Computed values

We ran r2SCAN on interstitial Ti in zinc-blende ZnSe (F-43m) and found that its nearest-neighbour Ti–Se distance, charge state +4 is 2.39 angstrom, its nearest-neighbour Ti–Se distance, charge state +3 is 2.45 angstrom, its nearest-neighbour Ti–Zn distance, charge state +2 is 2.69 angstrom and its nearest-neighbour Ti–Zn distance, charge state +1 is 2.64 angstrom.

We ran HSE06 on (Ti_MoV_Se) pair in suspended monolayer 2H-MoSe2 (remark: such sites, shapes and spins missed their lab check) and found that its nearest-neighbour Ti–Se distance in charge state +1 is 2.41 angstrom, its Ti Bader charge, charge state +1 is 1.59 e, its nearest-neighbour Ti–Se distance in charge state 0 is 2.44 angstrom, its Ti Bader charge, charge state 0 is 1.58 e, its net spin magnetic moment (q = -1) is 1 Bohr magnetons and its nearest-neighbour Ti–Se distance in charge state -1 is 2.48 angstrom.